First-principles data

CsUAuSe3 (Cmcm) / HSE06 (remark: doubtful: it includes the strain energy of another functional's geometry) / formation energy per atom: -1.4 eV atom⁻¹
CsH2PO4 (Fdd2) / r²SCAN / formation energy per atom: -2.0 eV atom⁻¹; vs experiment: CsH2PO4 (P21/m): formation enthalpy -374 kcal/mol, or -2.027 eV/atom (298 K)
La₄SiO₈ (C2/m, No. 12) / r²SCAN / formation energy per atom: -3.4 eV atom⁻¹
Rh₆SnPb (Cm, No. 8) / PET-OMAD-S (machine-learned potential) / formation energy per atom: -0.1 eV atom⁻¹
Co₂Ir₂CuRu₂ (Pm, No. 6) / SevenNet-l3i5 (machine-learned potential) / formation energy per atom: 0.2 eV atom⁻¹
Ca₂SiO₄ (P2₁/m, No. 11) / MACE-MPA-0+D3(BJ) (machine-learned potential) / formation energy per atom: -3.2 eV atom⁻¹; vs experiment: Ca2SiO4 (β, P21/c): formation enthalpy -538 kcal/mol (single crystal, 298 K)
EuAu (Cmcm, No. 63) / PBEsol / formation energy per atom: -0.8 eV atom⁻¹
MnIrCoSn (F4̄3m, No. 216) / PBEsol / formation energy per atom: -0.1 eV atom⁻¹
Zr₃GeN (Cmcm, No. 63) / PET-OMAD-S (machine-learned potential) / formation energy per atom: -1.3 eV atom⁻¹
Ca₂Ta₃O₈ (C2/m, No. 12) / MACE-MPA-0 (machine-learned potential) / formation energy per atom: -2.9 eV atom⁻¹
ScInTe₂ (R3̄m, No. 166) / MACE-MPA-0 (machine-learned potential) / formation energy per atom: -0.9 eV atom⁻¹
WOs₃P₆Sb₂ (Cm, No. 8) / HSE06 (remark: doubtful: it includes the strain energy of another functional's geometry) / formation energy per atom: 0.0 eV atom⁻¹